Calculated properties

| Crystal | Space group | System | Functional | Electronic density of states near the Fermi level (within about 0.4 eV) [states/eV per atom] |
|---|---|---|---|---|
| monoclinic Sc5AsTe5 | C2/m, monoclinic | Sc-site Lu (site 3 of 3), 1 in 20 | TASK | 0.374 |
| monoclinic GeSi4C2 | Cm, monoclinic | - | SCAN | 0.163 |